Simulation summary

Crystal	Symmetry	Method	Result
TlSr<sub>2</sub>F<sub>2</sub> (thallium strontium fluoride)	I4/mmm, no. 139	r2SCAN+rVV10	theoretical density 5.87 g/cc; formation energy with respect to competing phases 63 meV/atom; E<sub>coh</sub> per atom 4.32 eV atom⁻¹
PbSbTe	P-3m1	r²SCAN	magnetic moment 0.00 Bohr magnetons per atom
InNbO<sub>3</sub> (indium niobium oxide)	Fd-3m, no. 227	r²SCAN	theoretical density 5.74 g/cc; formation energy with respect to competing phases 69 meV/atom; E<sub>coh</sub> per atom 5.75 eV atom⁻¹; density of states at the Fermi level 0.05 per eV per atom
LiMg<sub>2</sub>Si (lithium magnesium silicide)	Fm-3m, no. 225	r²SCAN	average volume per atom 17.8 Å^3/atom